DFT results

DFT-r2SCAN run on FeO6Pb2W (Fm-3m) finished: volume = 12.7 Å³/atom
r²SCAN+rVV10 run on AuBa2N (Pbcm) finished: volume = 25.7 Å³/atom
DD-r²SCANH with spin-orbit coupling run on Cs2HgO7Ta2 (Imm2) finished: computed band gap = 3.16 eV
DFT-r2SCAN run on Ca3MnNiO6 (R-3c) finished: volume = 11.4 Å³/atom